[r2SCAN+SOC] TiCuB (Cmcm): density of states within about 0.2 eV of the Fermi level = 0.328 states/eV per atom
[PBEsol] BaMn2SbAs (I4mm) (remark: not the ground state): density of states within about 0.2 eV of the Fermi level = 0.689 states/eV per atom, spin polarisation near the Fermi level = -16.96 %, shear modulus (Hill average) = 39.45 GPa, Young's modulus (Hill average) = 99.82 GPa, elastic constant C11 = 114.6 GPa, elastic constant C12 = 55.02 GPa
[AM05] tetragonal AgIr₂Mg₃ (P4/mmm, No. 123): density of states within about 0.2 eV of the Fermi level = 0.343 states/eV per atom
[LDA] Ni3Co2Cu (P-3m1): density of states within about 0.2 eV of the Fermi level = 1.780 states/eV per atom, spin polarisation near the Fermi level = -82.37 %, largest spin moment on one atom = 1.669 μB
[r²SCAN] tetragonal InCu₂Ta₂ (I4/mmm, No. 139): density of states within about 0.2 eV of the Fermi level = 0.897 states/eV per atom, Drude plasma energy (mean over directions) = 4.992 eV, Drude plasma energy (in the basal plane) = 5.382 eV, Drude plasma energy (along c) = 4.104 eV, resistivity times mean free path, ρλ (mean over directions) = 9.041 10⁻¹⁶ Ω m², resistivity times mean free path, ρλ (in the basal plane) = 8.215 10⁻¹⁶ Ω m²
[optB88-vdW] orthorhombic Hf₃GeC (Cmcm, No. 63): density of states within about 0.2 eV of the Fermi level = 0.494 states/eV per atom
[r²SCAN] hexagonal AlHf₂O (P6₃/mmc, No. 194): density of states within about 0.2 eV of the Fermi level = 0.459 states/eV per atom
[r2SCAN+SOC] Cu2IrHg (P4/mmm): density of states within about 0.2 eV of the Fermi level = 0.540 states/eV per atom, mean Fermi velocity = 4.359 10⁵ m/s
[mBEEF] tetragonal PtCaGeSi₂ (I4mm, No. 107), cell parameters taken from CaNiGeSi₂: density of states within about 0.2 eV of the Fermi level = 0.241 states/eV per atom
[TPSS] tetragonal W₃Hf₂Ta (P4/mmm, No. 123): density of states within about 0.2 eV of the Fermi level = 1.282 states/eV per atom
[PBEsol] trigonal Zr₂VS₃Se₃ (P3m1, No. 156): density of states within about 0.2 eV of the Fermi level = 0.290 states/eV per atom, spin polarisation near the Fermi level = 67.85 %, largest spin moment on one atom = 1.569 μB
[optPBE-vdW] trigonal Ga₂Au₂MgSr (P-3m1, No. 164): density of states within about 0.2 eV of the Fermi level = 0.379 states/eV per atom
[r²SCAN] orthorhombic ZnAu₃ (Cmmm, No. 65), cell parameters taken from Au₃Ag: density of states within about 0.2 eV of the Fermi level = 0.254 states/eV per atom, Drude plasma energy (mean over directions) = 7.622 eV, resistivity times mean free path, ρλ (mean over directions) = 10.41 10⁻¹⁶ Ω m²
[LDA] tetragonal Pd₄GeSi (P4mm, No. 99): density of states within about 0.2 eV of the Fermi level = 0.171 states/eV per atom
[TM] CdPt5P (P4/mmm), on the lattice of MgPt5P: density of states within about 0.2 eV of the Fermi level = 0.437 states/eV per atom
[MS0] Cu3Au-type SnPt₃, -1% biaxial strain parallel to (001): density of states within about 0.2 eV of the Fermi level = 0.300 states/eV per atom, mean Fermi velocity = 3.422 10⁵ m/s, energy relative to the unstrained cell = 4.024 meV/atom, mean in-plane stress, positive in tension = -3.400 GPa